Simulation summary

According to r²SCAN on PBEsol geometries, a random distribution of Cl on the Al sublattice of Al3Sc (Pm-3m, #221) (8% of Al sites, equivalent to 5.8 per 100 total lattice sites) (remark: many defects may have changed form on relaxing) has an electronic density of states at the Fermi energy, N(EF) of 0.37 states/(eV atom).
At the LDA on PBEsol geometries level, randomly distributed Nb_W substitutional defects in W (Im3̄m, no. 229) (c = 12.0/100 per lattice site) shows an electronic density of states at the Fermi energy, N(EF) of 0.39 states/(eV atom).